{"compound": "rhombohedral VFe4AlSi2", "space_group": "No. 166", "system": "Zr dopant on a vanadium site, on 1 of 4 sublattice sites", "method": "PET-OMat-S (machine-learned potential)", "substitution energy E_sub [eV]": 0.75}
{"compound": "Ni6SbTe2", "space_group": "I4mm", "system": "(100) surface, 7.5 Å film", "method": "BEEF-vdW", "density of states within about 0.2 eV of the Fermi energy [states/eV per atom]": 0.876}